First-principles data

Formula	Symmetry	System	expt.	Functional	Remark	Theoretical VBM–CBM gap [eV]
zirconium nitride	Fm-3m	lattice parameters set to TiN values	unstrained ZrN (phase not stated): band gap 0 eV (metallic, no gap)	SCAN	-	0.00
WMoO6	Imma	+1.8% shear strain between [010] and [001]	-	PBE0@PBE	-	2.39
ordered ZnS₀.₅Se₀.₅	P-4m2	-0.5% axial strain in the [100] direction	-	HSE06@PBE	-	2.72
ordered Cs₀.₅K₀.₅Br	P-3m1	-	-	HSE06+D3(BJ)	-	5.55
AuSn₃	P4/mmm	-	-	optB88-vdW	-	0.00
MoSn2	P6222	-	-	PBE	-	0.19
ordered Si₂.₅Ge₀.₅C₂	Imm2	-2.25% isotropic strain within the (001) plane	-	PBEsol	-	0.00
ordered Mg₀.₇₅Zn₀.₂₅O	P4/mmm	-	-	PBEsol	-	2.28
tetragonal copper cadmium germanium selenide	-	+0.75% isotropic strain within the (110) plane	unstrained Cu2CdGeSe4 (α, stannite type, I-42m): band gap 1.2 eV	r2SCAN	doubtful: the gap is so narrow that the bands may be crossed or inverted	0.10
Pb2SnTiS6	Pmm2	-	-	r2SCAN+rVV10	-	0.00
Sn₂PtS₅Se	P3m1	-	-	GW (G0W0@PBE)	-	1.12
RbO₃Cl	R3m	+1.6% axial strain in the [1-100] direction	-	PBE0	-	7.75